First-principles data

r²SCAN predicts that H in an interstitial position in Ni₂ZnGa (Fm-3m, #225) has a net cell magnetic moment change ΔM for one added H atom of 0.00 Bohr magnetons. r²SCAN gives H in an interstitial position in β-NiGa a net cell magnetic moment change ΔM for one added H atom of 0.00 Bohr magnetons. r²SCAN gives H in an interstitial position in CaPb₂Bi₂ (R-3m, #166) a net cell magnetic moment change ΔM for one added H atom of 0.00 Bohr magnetons. r²SCAN+rVV10 predicts that interstitial H in CuInTe2 (I-42d) has a net cell magnetic moment change ΔM for one added H atom of 0.00 Bohr magnetons.